DFT results

crystal & symmetry & case & functional & vacuum work function [eV] \\
\hline
(11$\bar{2}$0)-oriented Pd$_2$AsTe surface & No. 187 & film thickness 4.0 Å & r2SCAN+SOC & 4.74 \\
(11$\bar{2}$0)-oriented Ta$_4$ZnGaC$_2$ surface & No. 187 & film thickness 7.7 Å & r2SCAN+SOC & 3.82 \\